{"compound": "AuCsC₂", "space_group": "P4/mmm", "method": "DFT (r2SCAN)", "electric field gradient (EFG) Vzz at gold nuclei [×10²¹ V/m²]": -102, "asymmetry parameter of the electric field gradient at Au": 0.00}
{"compound": "PtIrKGe₂", "space_group": "I4̄m2", "method": "DFT (r2SCAN)", "electric field gradient (EFG) Vzz at iridium nuclei [×10²¹ V/m²]": 12.8, "asymmetry parameter of the electric field gradient at Ir": 0.00}
{"compound": "Pt₂MnLa", "space_group": "R3̄m", "method": "DFT (r2SCAN)", "electric field gradient (EFG) Vzz at platinum nuclei [×10²¹ V/m²]": 16.3, "asymmetry parameter of the electric field gradient at Pt": 0.01}
{"compound": "AuAg₅F₄", "space_group": "Cm", "method": "DFT (r2SCAN)", "electric field gradient (EFG) Vzz at gold nuclei [×10²¹ V/m²]": 19.2, "asymmetry parameter of the electric field gradient at Au": 0.37, "magnitude of CQ(Au) [MHz]": 255, "highest zero-field quadrupole resonance frequency of the Au nuclei [MHz]": 130}
{"compound": "PtPd₅Ba₁₂", "space_group": "C2/m", "method": "r2SCAN+rVV10", "electric field gradient (EFG) Vzz at platinum nuclei [×10²¹ V/m²]": -1.90, "asymmetry parameter of the electric field gradient at Pt": 0.03}
{"compound": "MgHgSe₂O₈", "space_group": "C2/m", "method": "DFT (r2SCAN)", "electric field gradient (EFG) Vzz at mercury nuclei [×10²¹ V/m²]": -32.9, "asymmetry parameter of the electric field gradient at Hg": 0.41}
{"compound": "OsCa₃LiO₆", "space_group": "R3̄c", "method": "DFT (r2SCAN)", "electric field gradient (EFG) Vzz at lithium nuclei [×10²¹ V/m²]": -0.022, "magnitude of CQ(Li) [MHz]": 0.021}
{"compound": "SrPtAl2", "space_group": "Cmcm", "method": "DFT (r2SCAN)", "electric field gradient (EFG) Vzz at platinum nuclei [×10²¹ V/m²]": 20.5, "asymmetry parameter of the electric field gradient at Pt": 0.24}
{"compound": "HgLi₂GeSe₄", "space_group": "I4̄2m", "method": "r2SCAN+rVV10", "electric field gradient (EFG) Vzz at mercury nuclei [×10²¹ V/m²]": 10.1, "asymmetry parameter of the electric field gradient at Hg": 0.00}
{"compound": "IrCuTeO₆", "space_group": "C2/c", "method": "r2SCAN+U", "electric field gradient (EFG) Vzz at iridium nuclei [×10²¹ V/m²]": 18.5, "asymmetry parameter of the electric field gradient at Ir": 0.19}
{"compound": "In₄AuBa₅", "space_group": "P4/mmm", "method": "DFT (r2SCAN)", "electric field gradient (EFG) Vzz at gold nuclei [×10²¹ V/m²]": -8.77, "asymmetry parameter of the electric field gradient at Au": 0.00, "magnitude of CQ(Au) [MHz]": 116, "highest zero-field quadrupole resonance frequency of the Au nuclei [MHz]": 58.0}
{"compound": "In₂PtRh", "space_group": "P4/mmm", "method": "DFT (r2SCAN)", "electric field gradient (EFG) Vzz at platinum nuclei [×10²¹ V/m²]": 12.3, "asymmetry parameter of the electric field gradient at Pt": 0.00}